Simulation summary

## SiOCH model surface of methylated a-SiO₂ (2.8 Si-CH₃/nm², 1.4 OH/nm²), reaction O-[C3H9Si]* + Ru(EtCp)(dmpd) → O-Ru(EtCp)* + [C3H9Si]dmpd (Ru(EtCp)(dmpd) = (2,4-dimethylpentadienyl)(ethylcyclopentadienyl)ruthenium) at a full inhibitor layer of (dimethylamino)trimethylsilane (bound by SiMe3(NMe2) + H* → SiC3H9* + C2H7N; 0.7 per nm²), cell footprint 1.45 nm², gas pressure set to 10 Pa
transition-state theory on optB88-vdW//r2SCAN+rVV10 results
remark: not checked against measurements; one patch of a glass that a learned potential made; the slab may have a lower form; with estimated vibrations
log10 of the net turnover frequency in s⁻¹ at 150 °C, neglecting competing reactions: -28.5
log10 of the net turnover frequency in s⁻¹ at 250 °C, neglecting competing reactions: -23.4
log10 of the net turnover frequency in s⁻¹ at 350 °C, neglecting competing reactions: -19.8

## a-Al₂O₃ (7.2 OH/nm²), reaction C6H15OSi* + H* → C6H16OSi at a full inhibitor layer of butyl(dimethylamino)dimethylsilane (bound by SiMe2(nBu)(NMe2) + H* → SiC6H15* + C2H7N; 2.7 per nm²), surface cell area 1.11 nm²
transition-state theory on ωB97M-V//r2SCAN+rVV10 results
remark: r2SCAN+rVV10 missed its lab check on layers' densities and losses; one patch of a glass that a learned potential made; the slab has a lower form
log10 of the net turnover frequency in s⁻¹ at 150 °C, neglecting competing reactions: 1.1
log10 of the net turnover frequency in s⁻¹ at 250 °C, neglecting competing reactions: 4.6
log10 of the net turnover frequency in s⁻¹ at 350 °C, neglecting competing reactions: 7.0
log10 of the net turnover frequency in s⁻¹ at 450 °C, neglecting competing reactions: 8.7

## bare W(110), reaction EtSH → SEt* + H* (by S-H scission; EtSH = ethanethiol), 1.13 nm² cell, gas at 10 Pa
transition-state theory on r2SCAN+rVV10 results
remark: this method missed its lab check on sticking probabilities; an upper limit; no saddle was found
log10 of the net turnover frequency in s⁻¹ at 150 °C, neglecting competing reactions: 4.5
log10 of the net turnover frequency in s⁻¹ at 250 °C, neglecting competing reactions: 4.5
log10 of the net turnover frequency in s⁻¹ at 350 °C, neglecting competing reactions: 4.4
log10 of the net turnover frequency in s⁻¹ at 450 °C, neglecting competing reactions: 4.4

## pristine Ru(0001), reaction Ta(NMe2)5 → C10H29N5Ta* + H* (by C-H scission; Ta(NMe2)5 = pentakis(dimethylamido)tantalum) at a full inhibitor layer of bis(dimethylamino)dimethylsilane (bound by SiMe2(NMe2)2 → SiC6H17N2* + ½ H2; 1.9 per nm²), less one molecule per cell,, cell footprint 1.57 nm², gas pressure set to 10 Pa
transition-state theory on optB88-vdW//r2SCAN+rVV10 results
remark: not checked against measurements; assumes that the H is carried off; with estimated vibrations
log10 of the net turnover frequency in s⁻¹ at 150 °C, neglecting competing reactions: 4.0
log10 of the net turnover frequency in s⁻¹ at 250 °C, neglecting competing reactions: 2.7
log10 of the net turnover frequency in s⁻¹ at 350 °C, neglecting competing reactions: 1.3

## amorphous Si₃N₄ with 4.3 NH₂ and 4.3 NH per 100 Å² of surface, reaction N-[C4H8O]* + HfCp(NMe2)3 → N-Hf(C5H5)(NMe2)2* + [C4H8O]NMe2* (HfCp(NMe2)3 = (cyclopentadienyl)tris(dimethylamido)hafnium) at a full inhibitor layer of butanal (bound by butanal → C4H8O*; 0.9 per nm²), cell footprint 1.16 nm², gas pressure set to 10 Pa
transition-state theory on HSE06-D3(BJ)//r2SCAN+rVV10 results
remark: not checked against measurements; a structure isn't fully relaxed; from a constrained structure, not a true saddle; its edge-sharing tetrahedra may be unusually reactive; one patch of a glass that a learned potential made; the final products' energy is unknown; the slab has a lower form; with estimated vibrations
log10 of the net turnover frequency in s⁻¹ at 150 °C, neglecting competing reactions: -60.6
log10 of the net turnover frequency in s⁻¹ at 250 °C, neglecting competing reactions: -49.8
log10 of the net turnover frequency in s⁻¹ at 350 °C, neglecting competing reactions: -42.5

## a-HfO₂ (6.7 OH/nm²), reaction PH3 → PH2* + H* (with the H going to the surface's O), cell footprint 1.19 nm², gas pressure set to 10 Pa
transition-state theory on HSE06-D3(BJ)//r2SCAN+rVV10 results
remark: r2SCAN+rVV10 missed its lab check on sticking probabilities; one patch of a glass that a learned potential made; other bonds change too; the product can fall back, so it assumes a further step that takes 1 s
log10 of the net turnover frequency in s⁻¹ at 150 °C, neglecting competing reactions: -11.0
log10 of the net turnover frequency in s⁻¹ at 250 °C, neglecting competing reactions: -11.2
log10 of the net turnover frequency in s⁻¹ at 350 °C, neglecting competing reactions: -11.3
log10 of the net turnover frequency in s⁻¹ at 450 °C, neglecting competing reactions: -11.3